- GaV₂C (space group P6₃/mmc), substitutional S impurity at the C site, 1 out of 8: r²SCAN N(E) within ~0.4 eV of E_F 0.601 states/eV per atom
- IrAgRu₁₀Mo₂W₂ (space group Imm2): SevenNet-0 (machine-learned potential) formation energy -0.05 eV atom⁻¹
- HfTiSe3Te (space group Pm), sheet, 1 layer: HSE06+D3(BJ) (remark: doubtful: it includes the strain energy of another functional's geometry) formation energy -1.09 eV atom⁻¹
- AuMn₄C₂As (space group P6̄m2), substitutional Ti impurity at the Mn site (site 1 of 2), 1 out of 16: HSE03 N(E) within ~0.4 eV of E_F 0.385 states/eV per atom, DOS spin polarization near E_F -16.34 %, total spin moment m_s of the cell 44.47 μ_B, maximum atom-resolved spin moment 3.308 μ_B
- Rh3BSn (space group I4/mcm): HSE (remark: doubtful: it includes the strain energy of another functional's geometry) formation energy -0.62 eV atom⁻¹
- Zn₄Pd₂Y (space group P4₂/mnm): PET-OMat-S (machine-learned potential) bulk modulus B 94 GPa
- Zr4GaGe7 (space group C2): r²SCAN lattice parameter a 5.369 angstrom, length of lattice vector b 5.367 angstrom, unit-cell edge length c 15.34 angstrom
- Sn₂Mg(110) slab (space group C2/m), 12.3 Å thin film: v2-sregTM calculated band gap 0.00 eV
- PtPdSb₂(101̄0) slab (space group P3̄m1), 14.3 Å thin film: v2-sregTM E_vac − E_F 4.66 eV
- hexagonal gadolinium oxide (space group P3̄m1), substitutional N impurity at the O site (6-fold site), 1 out of 18: HISS (remark: doubtful) calculated largest energy gap near the Fermi level 3.149 eV; vs measured: undoped Gd2O3 (bixbyite, Ia-3): band gap 5.3 eV
- W3MoC4 (space group P-6m2), neutral Mo vacancy, 32-atom cell: HISS N(E) within ~0.4 eV of E_F 0.141 states/eV per atom
- SnAu₂Mg₄ (space group R3̄m): r²SCAN N(E) within ~0.4 eV of E_F 0.308 states/eV per atom